Simulation summary

* SiO2(101) (α-cristobalite, 4.9 single silanols/nm²), reaction OH* + phenol → OPh* + H2O (surface group's replacement), periodic cell with a 1.63 nm² cross section: RPBE//r2SCAN+rVV10 (remark: not checked against measurements) activation barrier (from the adsorbed state) 1.90 eV, transition-state energy (relative to the separated reactants) 1.68 eV, reverse barrier (from the adsorbed products) 1.43 eV